the reaction RhF6(g) + 3/2 SiH4(g) → Rh(s) + 3/2 SiF4(g) + 3 H2(g) was studied in r2SCAN+rVV10//rev-vdW-DF2 (remark: this method missed its lab check, putting depositions too far uphill), where its reaction energy (electronic) equals -15.61 eV, its ΔrG at 200 °C, pi = 1 bar for every gas equals -16.67 eV, its ΔrG at 300 °C, pi = 1 bar for every gas equals -16.88 eV and its ΔrG at 400 °C, pi = 1 bar for every gas equals -17.09 eV.

the reaction Mo(acac)3(g) + 3/4 (CH3)2NNH2(g) → Mo(s) + 3/4 CH3NCH2(g) + 45/8 C2H4(g) + 3 CO2(g) + 3/4 HCN(g) (acac: acetylacetonate) was studied in rev-vdW-DF2 (remark: this method missed its lab check, putting depositions too far uphill), where its reaction energy (electronic) equals 5.84 eV, its ΔrG at 200 °C, pi = 1 bar for every gas equals -1.03 eV, its ΔrG at 300 °C, pi = 1 bar for every gas equals -2.33 eV and its ΔrG at 400 °C, pi = 1 bar for every gas equals -3.61 eV.

the reaction Ru(CH2CHCHCH2)(PhEt)(g) + 4 NH3(g) → Ru(s) + PhEt(g) + 4 HCN(g) + 7 H2(g) (PhEt: ethylbenzene) was studied in optB88-vdW//rev-vdW-DF2 (remark: this method missed its lab check, putting depositions too far uphill), where its reaction energy (electronic) equals 6.78 eV, its ΔrG at 200 °C, pi = 1 bar for every gas equals 0.62 eV, its ΔrG at 300 °C, pi = 1 bar for every gas equals -0.33 eV and its ΔrG at 400 °C, pi = 1 bar for every gas equals -1.30 eV.

the reaction IrCl(CO)3(g) + 1/2 H2(g) → Ir(s) + 3 CO(g) + HCl(g) was studied in optB88-vdW//rev-vdW-DF2 (remark: this method missed its lab check, putting depositions too far uphill), where its reaction energy (electronic) equals 1.97 eV, its ΔrG at 200 °C, pi = 1 bar for every gas equals 0.20 eV, its ΔrG at 300 °C, pi = 1 bar for every gas equals -0.14 eV and its ΔrG at 400 °C, pi = 1 bar for every gas equals -0.48 eV.